DFT results

| Crystal | Space group | Case | Method | Calculated band gap Eg [eV] |
|---|---|---|---|---|
| tetragonal Cu2LiMg3 | P4/mmm | in the Mg3LiAg2 lattice | DFT (LDA) | 0.0 |